Within r2SCAN+rVV10, the band of the bend of OH bonded to Si (mixed with the skeletal bend at CH bonded to two C and Hf; the lower in wavenumber of 2 such; one mode per cell) at the reacting site after the step O-H* + Hf(MeCp)2Me(OMe) → O-Hf(MeCp)2(OMe)* + CH4 on α-cristobalite SiO$_2$(101) with a single-silanol density of 4.9 nm⁻² (1.6 nm² cell) (remark: the product may have lower forms) is found to have a share of the named motion in the band of 34 %.